{"formula": "Mg4Au3Ga", "sg": "P4/mmm", "case": "(110) surface, 9.3 Å film", "xc": "DFT (PBEsol)", "work function [eV]": 3.96}
{"formula": "YbNi4As2", "sg": "P42/mnm", "case": "(001) surface, 3.7 Å film", "xc": "r2SCAN+rVV10", "work function [eV]": 4.17}
{"formula": "Ir4Rh", "sg": "#87", "case": "(110) surface plane, 8.5 Å film", "xc": "optB88-vdW", "work function [eV]": 5.29}
{"formula": "ScPd2Sn", "case": "(10-10) film, about 12 Å thick (on the ordered crystal's own axes), with Pt for the outermost Pd", "xc": "hybrid DFT (HSE06)", "work function [eV]": 4.00}
{"formula": "NiAuSnSb", "case": "(11-20) film, about 10 Å thick (on the ordered crystal's own axes), with In for the outermost Sn", "xc": "SG4", "work function [eV]": 4.41}
{"formula": "VCrFe2", "sg": "#216", "case": "(110) surface plane, 4.0 Å film", "xc": "DFT (PBEsol)", "work function [eV]": 4.78}
{"formula": "LaAt3", "case": "Se substitutional on At (2-fold site) in a sheet, 1 in 24", "xc": "DFT (LDA)", "remark": "doubtful", "work function [eV]": 5.77}
{"formula": "Hf2ZrNi", "sg": "#123", "case": "(110) surface plane, 4.5 Å film", "xc": "hybrid DFT (HSE06)", "work function [eV]": 3.95}
{"formula": "Y4ZnAl3", "sg": "P4/mmm", "case": "(110) surface, 10.0 Å film", "xc": "r2SCAN+SOC", "work function [eV]": 3.38}
{"formula": "ScZrSi", "sg": "#129", "case": "(100) surface plane, 12.0 Å film", "xc": "r2SCAN+rVV10", "work function [eV]": 3.52}
{"formula": "YNiAu", "sg": "#14", "case": "(001) surface plane, 10.3 Å film", "xc": "DFT (r2SCAN)", "work function [eV]": 3.81}
{"formula": "HfVGa", "sg": "#129", "case": "(100) surface plane, 9.2 Å film", "xc": "hybrid DFT (HSE06)", "work function [eV]": 3.87}